Simulation summary

formula & system & functional & remark & result \\
\hline
α-cristobalite SiO2(101) surface with 4.9 single silanol groups/nm² & reaction O-SiMe2(OMe)* + H2O → O-SiMe2(OH)* + MeOH (co-reactant's ligand exchange; following O-H* + SiMe2(OMe)2 → O-SiMe2(OMe)* + MeOH; the grafted Si is bonded to one O of the surface), 1.63 nm² supercell & transition-state theory on HSE06-D3(BJ)//r²SCAN+rVV10 with a ωB97M-V cluster correction & r2SCAN+rVV10 missed its lab check on barriers; a higher saddle may lie on the way & log10(k_f/s⁻¹) at 300 °C starting from the adsorbed pre-reaction complex -0.5; log10(k_f/s⁻¹) at 400 °C starting from the adsorbed pre-reaction complex 1.3 \\
Al2O3(1-102) (α phase, clean surface) & etch step *OH + *OH → *O + H2O(g) (H2O forming from OH and a neighbouring OH; once the site has reacted with 2 HBr), 1.22 nm² surface cell & transition-state theory on HSE06-D3(BJ)//r²SCAN+rVV10 & not checked against measurements; the initial surface may have a lower form; the products lie above the transition state & base-10 logarithm of the rate constant k (s⁻¹) for crossing the activation barrier at 25 °C -11.2; base-10 logarithm of the rate constant k (s⁻¹) for crossing the activation barrier at 250 °C -0.5; base-10 logarithm of the rate constant k (s⁻¹) for crossing the activation barrier at 600 °C 5.1 \\
Si(100)-(2×1), with one H on each dimer atom & reaction Si-H* + AlMe2Cl → Si-Me* + AlHMeCl (ligand's swap with surface hydrogen), 1.18 nm² cell & transition-state theory on rev-vdW-DF2//r²SCAN+rVV10 & not checked against measurements & log10(k_f/s⁻¹) at 300 °C starting from the adsorbed pre-reaction complex 2.0; log10(k_f/s⁻¹) at 400 °C starting from the adsorbed pre-reaction complex 3.3 \\
hydrogen-covered germanium (001)-2×1 surface with its in-plane lattice parameter changed by −1.5% & reaction H* + H* → H2(g) (recombinative desorption) at neighbouring atoms of two dimers in one row (Ge-H and Ge-H), 2.48 nm² surface cell & transition-state theory on r²SCAN+rVV10 & this method missed its lab check on barriers & log₁₀ of the first-order rate constant for barrier crossing at 300 °C, in s⁻¹ -0.1; log₁₀ of the first-order rate constant for barrier crossing at 400 °C, in s⁻¹ 2.1; log₁₀ of the first-order rate constant for barrier crossing at 500 °C, in s⁻¹ 3.7 \\
β-Si3N4(0001) with 6.0 NH2 and 6.0 NH per nm² & reaction N-H* + SiMe2Cl2 → N-SiMe2Cl* + HCl (first ligand exchange), 1.50 nm² cell & transition-state theory on r²SCAN+rVV10 & this method missed its lab check on barriers & log10(k_f/s⁻¹) at 300 °C starting from the adsorbed pre-reaction complex 5.4; log10(k_f/s⁻¹) at 400 °C starting from the adsorbed pre-reaction complex 6.3 \\
Si0.5Ge0.5(100)-2×1 with one Cl saturating the dangling bond of each dimer atom & etch step (*Si)GeCl3 + *Si-Cl → *Si-*Si + GeCl4(g), where the two that stay were already bonded before the step (GeCl4 leaving, with a neighbour's Cl; once the site has reacted with 2 HCl), reaction site: Ge, initial bonds to Cl: 2.15, 2.15 and 2.15 Å, to Si: 2.43 Å, bond broken: 2.43 Å, cell area: 1.22 nm² & transition-state theory on RPBE//r²SCAN+rVV10 & r2SCAN+rVV10 missed its lab check on barriers; includes the strain of a crowded layer; one random arrangement of the alloy & base-10 logarithm of the rate constant k (s⁻¹) for crossing the activation barrier at 25 °C 1.2; base-10 logarithm of the rate constant k (s⁻¹) for crossing the activation barrier at 250 °C 6.7; base-10 logarithm of the rate constant k (s⁻¹) for crossing the activation barrier at 600 °C 9.7 \\
hydroxylated monoclinic HfO2(-111), with 2.3 terminal OH and 2.3 bridging OH per nm² & reaction O-H* + Sb(OEt)3 → O-Sb(OEt)2* + EtOH (first ligand exchange), 1.31 nm² cell & transition-state theory on r²SCAN+rVV10 & this method missed its lab check on barriers; crowded by its periodic images; other bonds change too; the products lie above the transition state; the saddle may be that of another motion & lg(k/s⁻¹), adsorbed state → TS, at 100 °C 6.1; lg(k/s⁻¹), adsorbed state → TS, at 200 °C 7.7; lg(k/s⁻¹), adsorbed state → TS, at 300 °C 8.7; lg(k/s⁻¹), adsorbed state → TS, at 400 °C 9.5 \\
H-terminated AlN(0001) apart from the reaction site & reaction OH* + H* → O* + H2(g) (elimination from an adsorbed fragment; the group's H leaves with the other site's H, and its O atom bonds to that site) at two neighbouring top atoms (Al-OH and Al-H), θ(H) = 3/4, in-plane cell area 1.00 nm² & transition-state theory on RPBE//r²SCAN+rVV10 & not checked against measurements; the surface rearranged as it relaxed & log₁₀ of the first-order rate constant for crossing the barrier from the start of the path, in s⁻¹, at 1100 °C 10.5; log₁₀ of the first-order rate constant for crossing the barrier from the start of the path, in s⁻¹, at 1350 °C 10.9; log₁₀ of the first-order rate constant for crossing the barrier from the start of the path, in s⁻¹, at 1600 °C 11.1 \\
hydroxylated bixbyite In2O3(111), with 3.4 bridging OH per nm² & reaction (O)2InMe* + H2O → (O)2In(OH)* + CH4 (co-reactant's ligand exchange; following O-H* + InMe3 → O-InMe2* + CH4 and then O-H* + O-InMe2* → (O)2InMe* + CH4; the grafted In is bonded to three O of the surface), 1.78 nm² cell & transition-state theory on rev-vdW-DF2//r²SCAN+rVV10 & r2SCAN+rVV10 missed its lab check on barriers; the barrier may be largely the molecule's release from another site & lg(k/s⁻¹), adsorbed state → TS, at 300 °C -0.7; lg(k/s⁻¹), adsorbed state → TS, at 400 °C 1.5 \\
hydroxylated wurtzite ZnO(10-10), with 3.0 terminal OH, 3.0 bridging OH and 3.0 H2O per nm² & reaction O-H* + ZnEt2 → O-ZnEt* + C2H6 (first ligand exchange), 1.34 nm² cell & transition-state theory on HSE06-D3(BJ)//r²SCAN+rVV10 & r2SCAN+rVV10 missed its lab check on barriers & lg(k/s⁻¹), adsorbed state → TS, at 100 °C 7.0; lg(k/s⁻¹), adsorbed state → TS, at 200 °C 8.4; lg(k/s⁻¹), adsorbed state → TS, at 300 °C 9.3; lg(k/s⁻¹), adsorbed state → TS, at 400 °C 9.9 \\
H-terminated InN(0001) apart from the reaction site & reaction AlCH3(g) + NH2* → NH(AlH(CH3))* (insertion in a surface bond) at a surface In atom, θ_H = 0.75 ML, neighbouring In site occupied by H, cell area 1.30 nm² & transition-state theory on r²SCAN+rVV10 & not checked against measurements; its electronic state is in doubt; the path was followed in a higher electronic state; the surface has already gained unpaired spins; the surface rearranged as it relaxed & lg(k/s⁻¹), adsorbed state → TS, at 400 °C 3.6; lg(k/s⁻¹), adsorbed state → TS, at 550 °C 5.4; lg(k/s⁻¹), adsorbed state → TS, at 700 °C 6.7 \\
θ-TaN(0001), with a full layer of NH in the places of the next N & reaction N-TaCl4* + H → N-TaCl3* + HCl (ligand's removal by a hydrogen atom; following N-H* + TaCl5 → N-TaCl4* + HCl; the grafted Ta is bonded to one N of the surface), 0.89 nm² surface cell & transition-state theory on rev-vdW-DF2//r²SCAN+rVV10 & not checked against measurements; its electronic state is in doubt & lg(k/s⁻¹), adsorbed state → TS, at 100 °C 11.3; lg(k/s⁻¹), adsorbed state → TS, at 200 °C 11.5 \\